Calculated properties

Compound; Case; Functional; Remark; Result
OH-terminated amorphous Al₂O₃ (7.2 OH nm⁻²); "reaction O-H* + MoO2Cl2 → O-MoO2Cl* + HCl at a full inhibitor layer of 1,2-ethanedithiol (bound by ethanedithiol + OH* → C2H5S2* + H2O; 2.7 per nm²), less one molecule per cell,, 1.11 nm² cell"; r2SCAN+rVV10; "one patch of a glass that a learned potential made; the slab has a lower form"; "H–Cl distance between the reacting atoms in the transition state 1.84 Å; Mo–O distance between the reacting atoms in the transition state 1.97 Å; O–H distance between the reacting atoms in the transition state 1.04 Å; Mo–Cl distance between the reacting atoms in the transition state 2.69 Å"
amorphous SiO2 with 4.1 OH per nm²; "reaction O-H* + HfCl4 → O-HfCl3* + HCl at a full inhibitor layer of butylphosphonic acid (bound by BuPO3H2 + OH* → PC4H10O3* + H2O; 3.4 per nm²), 1.45 nm² cell"; r2SCAN+rVV10; "an unconfirmed saddle; one patch of a glass that a learned potential made; the slab has a lower form"; "H–Cl distance between the reacting atoms in the transition state 1.38 Å; Hf–O distance between the reacting atoms in the transition state 2.27 Å; O–H distance between the reacting atoms in the transition state 1.59 Å; Hf–Cl distance between the reacting atoms in the transition state 2.62 Å"